First-principles data

HISS run on V_O+2F near the interface of a-SiO2 on a-InGaZnO4 (model 2), 0.4 Å deep in a-SiO2, measured from interface 1 (remark: one site in one model; includes a wider rearrangement of the stack; not checked against measurements) finished: E_bind(2 F) referenced to free atoms, positive for binding, q = 0 for both initial and final states = 9.77 eV, total energy gain from adding 2 free F atoms, with the Fermi level at the top of the valence band of amorphous InGaZnO4 = 5.55 eV, energy released on binding 2 free F atoms, for E_F at mid-gap of amorphous InGaZnO4 = 9.10 eV, E_b relative to 2 free F atoms (positive if bound), E_F at the CBM of a-InGaZnO4 = 9.77 eV